* Au6LiAg in Cmmm: HSE03+SOC computed band gap 0.00 eV
* Au2 Ga1 Sr1 in C2/m, in the SrCu₂Ga lattice: HISS computed band gap 0.00 eV
* O2 Sc1 in C2/m: r2SCAN0 computed band gap 6.35 eV
* W2TiSe4Te2 in P3m1, on the lattice of W2CrSe4Te2: HSE06 computed band gap 0.00 eV
* Ba2 O3 Zn1 in Immm: r2SCAN computed band gap 2.39 eV
* Au3 Co1 Ni2 O6 in C2/m: PBEsol+DMFT (remark: not the ground state) computed band gap 0.00 eV
* Al1 As3 Ga3 Sb1 in Amm2: AK13 computed band gap 1.15 eV
* B2 Ca1 Se4 in Cccm: HSE06 computed band gap 2.36 eV
* VO in P4/nmm: HSEsol computed band gap 0.00 eV
* S8 Sn1 Ta2 Ti1 in P1̄: HSE06+D3(BJ) computed band gap 0.00 eV
* NaInGeF6 in P312, on the lattice of NaInSnF6: r2SCAN0+SOC computed band gap 5.98 eV
* Ge2 Ru2 Sc1 Sr1 in P4mm: r2SCAN computed band gap 0.00 eV
* Cs4 Cu1 O2 Rb1 Te1 in P4/mmm: LDA computed band gap 0.51 eV
* Cu3 K3 P2 in R3̄m: LDA computed band gap 1.22 eV
* Br6 Ge1 K2 Pb1 in R3, pressurized to 6 GPa: r2SCAN computed band gap 3.07 eV
* C1 Ga1 La2 Ni1 in P4/mmm: HISS computed band gap 0.00 eV